First-principles data

- Si(111) with a monolayer of H (one on each outermost Si atom), etch step (*Si)SiH2(OH) + H2O(g) → *SiH + SiH2(OH)2(g) (H2O breaking the last Si-Si back bond), 1.15 nm² supercell: r²SCAN+rVV10 (remark: not checked against measurements) initial-state adsorption energy Ead (negative for binding) -0.39 eV, energy of the separated products relative to the separated reactants -0.81 eV, reaction energy before product desorption (relative to isolated reactants) -0.97 eV, desorption energy of the gas-phase product 0.17 eV
- unpassivated β-Si3N4 (10-10) surface, etch step CH3Cl(g) → CH3 (on 1 N) + Cl (on 1 Si), with the surface's N-Si parted (CH3Cl breaking its C-Cl bond), 1.32 nm² supercell: r²SCAN+rVV10 change in outward dipole moment per cell from the initial surface to the adsorbed products 0.20 e Å
- gas-phase dissociation ScH(OMe)2⁻ → Sc(OMe)2⁻ + H: ωB97M-V//ωB97X-D3(BJ) (remark: not checked against measurements) dissociation energy at 0 K 2.75 eV
- wurtzite-structure GaN containing 16.7 at.% magnesium and 16.7 at.% hafnium relative to total cations, (0001) film, -2% epitaxial strain, one Ga32Mg8Hf8N48 SQS supercell: DFT (LDA) (remark: not checked against measurements) longitudinal sound velocity v33^D 6.82 km s⁻¹
- perovskite-structured CaTiO3, (111) film at 0% biaxial strain, space group Pmn21, pseudocubic axes a ≤ b ≤ c, single domain at 0 K and fixed strain: DFT-PBEsol (remark: the same calculation in r2SCAN+rVV10 missed its lab check; functionals disagree over twofold along one direction; functionals disagree on whether it's polar; the cell is polar, so this may be a frozen ferroelectric's response; r2SCAN+rVV10 overestimates undoped CaTiO3's permittivity) average static permittivity ⟨εs⟩ 290, static dielectric constant εs normal to the film plane 281, static dielectric tensor component εaa 257, b-axis static dielectric constant 306, static k value in the c direction 306
- hydroxylated anatase TiO2(001) (4.7 terminal OH nm⁻²) after exchange of 4.7 OH nm⁻² for F, surface unit cell of 1.28 nm²: r²SCAN+rVV10 mean QTAIM (Bader) atomic charge in the starting surface, surface Ti subsequently bonded to 1 added F 2.32 e, mean atoms-in-molecules (AIM) Bader charge after the modification for surface Ti having 1 added F in its coordination shell 2.35 e, average initial length of the Ti–O back bonds left unbroken by the modification, for surface Ti atoms that bond to 1 added F 1.928 angstrom, average backbond length to O after the modification for surface Ti bound to 1 of the added F (intact backbonds only) 1.944 angstrom
- bare (100) facet of TiN, etch step HCl(g) → Cl (on 1 Ti) + H (on 1 N) (HCl splitting its H-Cl bond, starting over Ti and N), surface unit cell of 1.16 nm²: rev-vdW-DF2//r²SCAN+rVV10 (remark: not checked against measurements) energy change from the separated reactants to the product -1.20 eV
- reaction BOBr(g) + e⁻ → Br⁺(g) + BO⁻(g) + e⁻: B2GP-PLYP-D3(BJ)//ωB97X-D3(BJ) (remark: not checked against measurements) reaction threshold energy from thermochemistry at 0 K 13.57 eV
- oxidation of the Ge–H bond in the germanium cluster model GeH2(GeH3)-H by HO2⁻ in water, one-step oxidation, [etchant] = 1 M, 3 extra explicit H2O: r²SCAN-D4/SMD//B3LYP-D4 (remark: this method missed its lab check; the change with temperature is unreliable; B3LYP-D4 and ωB97M-V disagree, so the saddle may be misplaced; ωB97M-V's barriers for Ge and SiGe are far above those from measured etch rates) log10 k (Eyring, per bond, k in s⁻¹, 80 °C, 1 M etchant) -0.6
- Ge, substitutional Si atom complexed with an O interstitial defect (Si_Ge–O_i), at the measured lattice, charge 0, atom: Ge with 1 O at 1.79 Å and 3 Ge at 2.42 Å, 1.8 Å from the defect: DFT-r2SCAN QTAIM atomic charge of Ge in the ground state 0.55 e, shift in the QTAIM atomic charge of Ge from its value in the defect-free crystal 0.55 e
- Cu (111), bare, trichloro(cyclopentadienyl)hafnium adsorbed on a full inhibitor layer of aniline (bound by aniline → C6H6N* + ½ H2; 5.4 per nm²), 1.48 nm² surface unit cell: transition-state theory on optB88-vdW//r²SCAN+rVV10 (remark: not checked against measurements; with estimated vibrations) log10 of the molecular desorption rate constant in s⁻¹ at 150 °C 11.9
- gas-phase dissociation MoCl2(PMe3)2⁻ → MoCl(PMe3)2 + Cl⁻: ωB97M-V//ωB97X-D3(BJ) (remark: not checked against measurements; a ground state's spin is unsure) dissociation energy at 0 K 1.69 eV
- gas-phase reaction BMe3 + NH3 → BMe2(NH2) + CH4: r²SCAN-D4//PBE0-D3(BJ) (remark: not checked against measurements; the barrier from the reactants' complex may be much higher) Δ‡H (one step, 298 K, from separated reactants) 81.4 kJ mol⁻¹
- gaseous ReO2(OMe), name: methoxodioxorhenium: CCSD(T)//ωB97X-D3(BJ) (remark: not checked against measurements) IE_v 9.18 eV, adiabatic ionization potential 9.03 eV, vertical electron affinity 0.89 eV, EA (adiabatic) 1.61 eV, anion vertical detachment energy 2.20 eV
- parallel-stacked WS2-on-MoS2 heterobilayer in the AbA CaC configuration, bottom-up stacking notation, uppercase anions, strained into a commensurate 1×1 cell, clamped-ion calculation with symmetric dual-gate doping and 300 K carriers: rev-vdW-DF2 (remark: not checked against measurements) electronic free energy with respect to AbA BcB stacking under electron doping of 3×10¹³ cm⁻² -0.02 meV per unit cell
- Si–N bond-breaking reaction between HF2⁻ and a cluster mimicking silicon nitride (SiF3-N(SiH3)2) under aqueous conditions, associative pathway, 3 additional explicit waters, etchant concentration 1 mol/L: DLPNO-CCSD(T)/CBS//B3LYP-D4 plus ωB97M-V/SMD solvation (remark: this method missed its lab check; the change with temperature is unreliable; ωB97M-V's Si-N barriers are far below those from measured etch rates) log10 k (Eyring, per bond, k in s⁻¹, 80 °C, 1 M etchant) 6.8